Simulation summary

[DD-PBE0 on HSE06 geometries] AlN, H–Ca complex (H_{i}–Ca_{Al}), charge +1, spin 1/2, about C1 symmetry, nucleus: Al with 4 N at 1.85 to 1.91 Å, 1.91 Å from the atom with the most spin (remark: the isotropic part lacks core polarization): isotropic hyperfine parameter a for ²⁷Al = -27.9 MHz, ²⁷Al dipolar hyperfine coupling b (A∥ = a_iso + 2b) = 0.90 MHz
[PBEsol on HSE06 geometries] theta-Al2O3, H–vacancy complex (H_{i}–V_{Al}), charge -1, spin 1/2, on the Al site with 4 O at a mean 1.77 Å, about Cs symmetry, nucleus: Al with 6 O at 1.87 to 1.97 Å, part of the defect, 3.56 Å from the atom with the most spin (remark: the isotropic part lacks core polarization): isotropic hyperfine parameter a for ²⁷Al = -3.03 MHz, ²⁷Al dipolar hyperfine coupling b (A∥ = a_iso + 2b) = 0.35 MHz